Calculated properties

r²SCAN+rVV10 run on a free-standing (111) film of 5 cation layers cut from non-polar orthorhombic (Pbcn) HfO2, indexed on a 4.9 × 5.7 × 5.2 Å cell, at -1.5% biaxial strain, bare (remark: not checked against measurements; the film left that phase as it relaxed, and what it became depends on the search) finished: average bond length d_avg in cation layer 1 from the surface (mean of both sides of the slab) = 2.088 Å, average bond length d_avg in cation layer 2 from the surface (mean of both sides of the slab) = 2.109 Å, average bond length d_avg in cation layer 3 from the surface (mean of both sides of the slab) = 2.111 Å